With r2SCAN+rVV10, we obtain for 2H-MoTe2 (space group P63/mmc) (-3% biaxial strain in the (0001) plane) an a of 3.440 Å, a c of 14.44 Å, a crystallographic density Dx of 7.883 g/cm^3, a nearest-neighbor distance averaged over all atoms of 2.705 Å, a minimum distance from Te to its nearest neighbors of 2.705 Å and a largest Te–ligand distance in the first coordination shell of 2.705 Å. Experimentally, unstrained MoTe2 (2H (α), P63/mmc) has a = 3.522 Å. Experimentally, unstrained MoTe2 (P63/mmc) has a density of 7.7 g/cm³. With PBEsol+D3(BJ), we obtain for Mg5Se2Te3 (space group No. 160) a hole effective mass mh* harmonically averaged over directions of 0.501 mₑ. Calculations on Cs4TlBr5 (space group I4) (-0.5% biaxial strain in the (001) plane) with MACE-MPA-0 (machine-learned potential) yield a mean atomic volume of 47.5 A^3/atom. Calculations on AlFe2 (space group No. 164) with MACE-MPA-0 (machine-learned potential) yield a mean atomic volume of 12.4 A^3/atom.